Computed values

crystal & symmetry & method & result \\
\hline
monoclinic C$_{6}$H$_{10}$Br$_{2}$Cl$_{2}$CuN$_{8}$ & P2$_{1}$/c & HSE & calculated energy band gap 2.48 eV \\
IrI₂Br & C2/m & r2SCAN+rVV10 & hole DOS mass m$_{dh}$ 3.3 mₑ; N$_{v}$ at 300 K 1.5e+20 per cm³; energy offset between the first and second valence bands 0.31 eV \\
FeCoIr & I4mm & r²SCAN & reflectivity for light of wavelength 450 nm 49 %; reflectivity for light of wavelength 550 nm 54 %; reflectivity for light of wavelength 633 nm 58 %; reflectivity for light of wavelength 650 nm 58 % \\
monoclinic ZnSbN & Cm & r2SCAN+rVV10 & interband imaginary permittivity ε″ at 3 eV 6.0; interband imaginary permittivity ε″ at 5 eV 9.2 \\
monoclinic Hf$_{8}$Rh$_{2}$O & C2/m & r²SCAN & reflectivity for light of wavelength 450 nm 49 %; reflectivity for light of wavelength 550 nm 54 %; reflectivity for light of wavelength 633 nm 55 %; reflectivity for light of wavelength 650 nm 56 % \\
Ba2Mg16In & R3m & r²SCAN & elastic stiffness C11 66.9 GPa; elastic stiffness C12 18.6 GPa; elastic stiffness C13 12.7 GPa; elastic stiffness C33 77.4 GPa; elastic stiffness C44 23.4 GPa; elastic stiffness C14 -0.8 GPa \\
LaPtGeSi2 & I4mm & r²SCAN & CIELAB lightness 79; CIELAB a* -1; colour coordinate b* 1; C* (CIELAB color) 1 \\
monoclinic Se$_{2}$S & C2 & r2SCAN+rVV10 & density-of-states mass of conduction electrons 0.64 mₑ; effective density of states at the conduction band edge at 300 K 1.3e+19 per cm³; energy difference between the first and second conduction bands 0.07 eV; m$_{h}$ 0.54 mₑ; hole DOS mass m$_{dh}$ 2.4 mₑ; N$_{v}$ at 300 K 9.4e+19 per cm³ \\